Q: What does harmonic transition-state theory on RPBE//rev-vdW-DF2 give for the splitting of an adsorbed H2 molecule into 2 H adatoms on O-precovered Ru(0001), O coverage 7.9 nm⁻² (1.02 nm² surface supercell)?
A: The log₁₀ of the forward rate constant k_f (s⁻¹) at 200 °C is 11.6, the log₁₀ of the forward rate constant k_f (s⁻¹) at 300 °C is 11.8, the log₁₀ of the forward rate constant k_f (s⁻¹) at 400 °C is 12.0, the log10(k_rev/s⁻¹) at 300 °C, per site at unit coverages is 11.4 and the common logarithm of the reaction probability per surface collision from the gas phase at 300 °C, layer blocking not included is -2.2.

Task: estimate the harmonic transition-state theory on optB88-vdW//rev-vdW-DF2 result for the reaction Mo(C6H6)* + O* → Mo* + cyclo[CH(O)CHCHCHCHCH]* on Mo(111) (remark: the same calculation in rev-vdW-DF2 missed its lab check on barriers; the saddle is only one stage's, and another may be higher; DFT didn't follow the whole path).
Answer: base-10 logarithm of the per-site forward rate constant in s⁻¹ at 200 °C and unit coverages -7.9, base-10 logarithm of the per-site forward rate constant in s⁻¹ at 300 °C and unit coverages -4.5, base-10 logarithm of the per-site forward rate constant in s⁻¹ at 400 °C and unit coverages -2.1 and log10(k_rev/s⁻¹) at 300 °C, per site at unit coverages 10.7